Simulation summary

Calculations on Ru on the Te site in alpha-tellurium dioxide (on 1 of 8 sublattice sites) with DFT (PBEsol) (remark: doubtful: differences from other cells or methods may come from unequal k-meshes, smearings or other settings) yield a highest spin moment of any atom of 1.147 Bohr magnetons.
Calculations on W₂Ta₅ in #166 with hybrid DFT (HSE06) yield a density of states N(E) averaged over approximately E_F ± 0.2 eV of 0.716 states/eV per atom.
With hybrid DFT (HSE06), we obtain for Rh4CoNi5 in C2/m a density of states N(E) averaged over approximately E_F ± 0.2 eV of 0.374 states/eV per atom, a spin polarization near the Fermi level of -29.35 % and a highest spin moment of any atom of 2.417 Bohr magnetons.
Calculations on the (100) face of RbCuCl₃ (rubidium copper trichloride) in #139 (film 13.6 angstroms in thickness) with HISS (remark: doubtful: it includes the strain energy of another functional's geometry) yield a surface energy σ of 0.12 J/m^2.